DFT results

Crystal  Space group  System  Method  Density of electronic states g(E) within roughly 0.4 eV on either side of the Fermi level [states/eV per atom]
Ta2Rh5Ni  Pbam  Pt substituting for Ni, 1 in 4  LDA  0.641
In3Pd2  No. 164  Pb_In center (6-fold site), 3.7% Pb  PBEsol  0.282